DFT results

## Tm6Ni16Si7 (space group Fm-3m, cubic), C_i
r²SCAN results
remark: 4f moments left out
C–host binding energy for a single guest atom: 0.32 eV
relaxation volume of one C interstitial: 2.6 Å^3
net cell magnetic moment change ΔM for one added C atom: 0.00 Bohr magnetons

## W2Fe3Si (space group P6_3/mmc, hexagonal), C_i
r²SCAN results
C–host binding energy for a single guest atom: -2.39 eV
relaxation volume of one C interstitial: 11.3 Å^3
net cell magnetic moment change ΔM for one added C atom: 0.26 Bohr magnetons

## Tm6Ni13Zn3 (space group R-3m, rhombohedral), C_i
r²SCAN results
remark: 4f moments left out
C–host binding energy for a single guest atom: 0.97 eV
relaxation volume of one C interstitial: -3.8 Å^3
net cell magnetic moment change ΔM for one added C atom: -0.30 Bohr magnetons

## Er16Ru3Rh3Pt42 (space group R3m, rhombohedral), C_i
r²SCAN results
remark: 4f moments left out
C–host binding energy for a single guest atom: 2.08 eV
relaxation volume of one C interstitial: 3.4 Å^3
net cell magnetic moment change ΔM for one added C atom: -2.62 Bohr magnetons